First-principles data

## monoclinic GaAgTeSe in #9, temperature: 600, bands: hse06, doping: 19
Boltzmann transport with scattering in proportion to the density of states (r²SCAN's bands fitted to HSE06's, with spin-orbit coupling) results
Seebeck coefficient at 600 K and an electron concentration of 10¹⁹ cm⁻³ (scattering rate proportional to the DOS): -81 μV/K
Seebeck coefficient α at n$_{h}$ = 10¹⁹ cm⁻³ and T = 600 K with relaxation time τ ∝ 1/DOS: 216 μV/K